DFT results

| Compound | Space group | System | Functional | Remark | Result |
|---|---|---|---|---|---|
| MoAl4 | #1 | Cd incorporated on the Al sublattice (site 2 of 7), 1 in 24 | r2SCAN+SOC | doubtful: it includes the strain energy of another functional's geometry | substitution energy 1.59 eV |
| RhSbSe4 | #12 | 2D slab, 2 layers | r2SCAN | - | calculated band gap 0.92 eV |
| Ru2CuAl3(100) surface | #129 | 10.6 Å film | HSE12s | doubtful: it includes the strain energy of another functional's geometry | surface energy γ 2.03 J m-2 |
| Ta2WN3 | P3 | Ti substituting for W, 1 in 6 | optB88-vdW | - | DOS within ~0.4 eV of EF 0.337 states/eV per atom |
| Mo3SnS6Se2 | #156 | Ge incorporated on the Sn sublattice, 1 in 4 | r2SCAN+rVV10 | doubtful: the average over energy may be far from the value at the Fermi level itself, and can even change the other way | DOS within ~0.4 eV of EF 0.074 states/eV per atom |
| ordered PtS0.25Se1.25Te0.5 | #156 | As incorporated on the Te sublattice (site 1 of 2), 1 in 6 | optB88-vdW | - | DOS within ~0.4 eV of EF 0.293 states/eV per atom |
| Bi6Se4S2Te3 | #8 | - | r2SCAN+D3(BJ) | - | mean atomic volume 30.2 A^3/atom |
| Sn3Ge3Si | #8 | neutral H interstitial, 42-atom cell, from the pure elements | LDA | doubtful: it includes the strain energy of another functional's geometry | defect formation energy 0.37 eV |
| Tl2ZnSnSe4(100) surface | #121 | 8.0 Å film | HSE06 | - | average nearest-neighbor distance 2.712 Å; geometric slab thickness excluding atomic radii 6.794 Å; shortest nearest-neighbor distance 2.478 Å |
| ordered In0.375Ga0.625P0.625As0.375 | #25 | neutral As-site vacancy (next to 4 In), 32-atom cell, from the pure elements | PBEsol | doubtful | defect formation energy 1.91 eV |
| HfSn3O8 | #71 | - | r2SCAN | - | calculated largest spacing between adjacent energy levels near the Fermi level 2.484 eV; calculated gap between the highest occupied and lowest unoccupied levels 2.484 eV |
| LaPd4Se2 | #136 | - | optB86b-vdW | - | DOS within ~0.4 eV of EF 0.503 states/eV per atom |